First-principles data

terbium manganese oxide (Tb5Mn2O12) in #12; r2SCAN+U; μ_Mn (excl. 4f moments): 2.56 μB
Ca3Pd8Ga intermetallic in #160; r2SCAN; width of the hyperbolic region: 0.00 eV; avg. Im ε_inter for λ from 800 to 2500 nm: 45
actinium gallium hafnium oxide (AcGaHfO5) in #15; r2SCAN; formation energy per atom: -3.27 eV per atom
BaSbO2At in #63; r2SCAN+rVV10; formation energy per atom: -2.02 eV per atom